Simulation summary

Compound & Case & Method & Remark & log10 k$_{fwd}$ (s⁻¹) at 200 °C & log10 k$_{fwd}$ (s⁻¹) at 300 °C & log10 k$_{fwd}$ (s⁻¹) at 400 °C & log10 of the reverse rate coefficient in s⁻¹ per surface site at 300 °C, for unit coverages of the reacting species & log₁₀ of the surface reaction probability per collision from the gas phase at 300 °C \\
\hline
dissociation of Al(acac)I2* into Al(acac)I* and I* on Al/Sc-terminated Al$_3$Sc(111) & acac: acetylacetonate & harmonic transition-state theory on r2SCAN+rVV10//rev-vdW-DF2 & the same calculation in rev-vdW-DF2 missed its lab check on barriers & 10.7 & 11.0 & 11.2 & 9.9 & 0.0 \\
bond scission of adsorbed CH$_3$CH$_2$CH$_2$CH$_3$ that gives CH$_3$CH$_2$CH$_2$CH$_2$* and H* on ruthenium (10$\bar{1}$5) & - & harmonic transition-state theory on optB88-vdW//rev-vdW-DF2 & the same calculation in rev-vdW-DF2 missed its lab check on barriers & 8.1 & 8.8 & 9.3 & 5.8 & -0.5 \\